Formula & System & Theory & Remark & Result \\
\hline
SiMe4 adsorbed on amorphous InGaZnO4 with 6.9 OH per nm² & intact molecule, surface coverage 0.86 nm^-2 & r2SCAN+rVV10 & not checked against measurements; one small patch, and a learned potential made the glass; the surface is metastable, as it has a lower form & adsorption energy (negative if bound) -0.60 eV \\
an N dangling bond (backed by three Ga) near the interface of SiO2 on the polar faces of GaN & 1.1 Å into the GaN from interface 2, the N face, (000-1), of GaN against SiO2 & hybrid DFT (HSE06) & one site in one model; this method failed its lab check on Si and SiC & E(0/-1) − EV, with EV of GaN 1.82 eV \\
gas-phase reaction GaI → Ga + I & - & ωB97M(2)//PBE0-D3(BJ) & not checked against measurements; spin-orbit coupling is treated only roughly & bond dissociation enthalpy at 298 K 332.1 kJ/mol \\
In-Ga-Zn oxide (amorphous, 2:1:1 metal atomic ratio) & In atom (neighbours O at 2.08, 2.13, 2.16, 2.19 and 2.19 Å; nearest metal Zn at 3.12 Å; 4.81 Å from the defect) at an O vacancy (charge +1; the missing O was bonded to 1 In and 2 Ga; nearest metals Ga at 1.8 Å, In at 2.0 Å, Ga at 2.2 Å, Zn at 3.4 Å and In at 3.6 Å) & HSE06 on r2SCAN geometries & a learned potential made the glass; this form is never the stable one in HSE06 & l = 0 component of the spin population in the atom's PAW augmentation sphere 0.004 electrons; spin-up minus spin-down p occupancy of the atom's PAW sphere 0.002 electrons; d spin density integrated over the atom's PAW sphere 0.000 electrons \\
hydroxylated monoclinic ZrO₂(1̄11) with 4.5 bridging OH nm⁻² & reaction [C4H9S]* + MoO2Cl2 → Cl* + [C4H9S]MoO2Cl at a full inhibitor layer of butanethiol (bound by BuSH + OH* → C4H9S* + H2O; 3.0 per nm²), less one molecule per cell,, at a gas pressure of 10 Pa, in a 1.33 nm² simulation cell & transition-state theory on rev-vdW-DF2//r2SCAN+rVV10 & not checked against measurements; no saddle was found; the adsorbed product is only the whole precursor, with a bridging ligand; the products lie above the transition state; with estimated vibrations & log10 of the net turnover frequency in s⁻¹ at 250 °C, neglecting competing reactions 0.8; log10 of the net turnover frequency in s⁻¹ at 400 °C, neglecting competing reactions 4.1; log10 of the net turnover frequency in s⁻¹ at 550 °C, neglecting competing reactions 4.1 \\
the Σ9 (771)/(-5-57)[1-10] asymmetric tilt grain boundary in fcc Ag & - & PBEsol + Landauer transport & the same calculation in r2SCAN missed its lab check; a lower structure may exist & AR 0.225 fΩ m²; mean electron reflection probability for incidence from the (771) grain 18.5 %; mean electron reflection probability for incidence from the (5̄5̄7) grain 14.6 %; area-normalized Landauer conductance 0.7348 ×10¹⁵ S/m² \\
Si & N interstitial neighboring substitutional C, charge 0, spin 1/2, about C1 symmetry, nucleus: Si with 4 Si at 2.35 to 2.37 Å, 5.09 Å from the atom with the most spin & PBEsol on HSE06 geometries & the isotropic part lacks core polarization & isotropic HFCC of ²⁹Si -36.6 MHz; b(²⁹Si) (A∥ = a + 2b) -1.55 MHz \\
In-Ga-Zn oxide (amorphous, 1:2:1 metal atomic ratio) & In atom (neighbours O at 2.08, 2.14, 2.26 and 2.32 Å; H at 2.01 Å; nearest metal Ga at 2.96 Å; 2.01 Å from the defect) at an O vacancy holding one H (charge 0; as H on metal; the missing O was bonded to 1 In, 1 Ga and 1 Zn; nearest metals Ga at 1.8 Å, In at 2.1 Å, Zn at 2.5 Å, Ga at 2.9 Å and Zn at 3.1 Å) & DFT (r2SCAN) & a learned potential made the glass; it may ionize in a larger cell; this form is never the stable one in HSE06 & l = 0 component of the spin population in the atom's PAW augmentation sphere 0.067 electrons; spin-up minus spin-down p occupancy of the atom's PAW sphere 0.035 electrons; d spin density integrated over the atom's PAW sphere 0.009 electrons \\
the reaction cyclo[CH2CH2CH2CH2CH2]* → cyclo[CH2CH2CH2CH2CH]* + H* on Ru(10-11) & - & optB88-vdW//rev-vdW-DF2 & the same calculation in rev-vdW-DF2 missed its lab check & activation energy (Ea) relative to the adsorbed reactant state 0.61 eV; TS energy vs. gas-phase reactant -0.14 eV \\
gas-phase DEA reaction CF₂BrI + e⁻ → CF₂I⁻ + Br & - & B2GP-PLYP-D3(BJ)//ωB97X-D3(BJ) & not checked against measurements & Eth (thermochemical, 0 K) 0.23 eV \\
gaseous Ti(CH3CH(CH3)O)4 & 10 Pa in 100 Pa of N2 & unimolecular rate theory on ωB97M(2)//PBE0-D3(BJ) & the same calculation in ωB97M-V missed its lab check on main-group rates & log10 of the total unimolecular decomposition rate constant in s⁻¹ at 100 °C, one-step channels -13.6; log10 of the total unimolecular decomposition rate constant in s⁻¹ at 200 °C, one-step channels -7.8; log10 of the total unimolecular decomposition rate constant in s⁻¹ at 300 °C, one-step channels -4.0; log10 of the total unimolecular decomposition rate constant in s⁻¹ at 400 °C, one-step channels -1.3; T(k_tot = 0.01 s⁻¹) for one-step unimolecular decomposition 370 °C \\
one Ga atom on free-standing monolayer 1H-MoSe2 with one Se vacancy in the upper face & - & rev-vdW-DF2 on r2SCAN+rVV10 geometries & the same calculation in r2SCAN+rVV10 missed its lab check & E_sheet + E_free atom − E_sheet+atom at the most stable site 2.25 eV; transition-state energy relative to the isolated atom, for passage through the sheet 1.39 eV; lowest-energy-site energy with respect to an adatom on the pristine monolayer -1.12 eV; energy relative to an adatom on the pristine sheet at the transition state for passing through 2.52 eV \\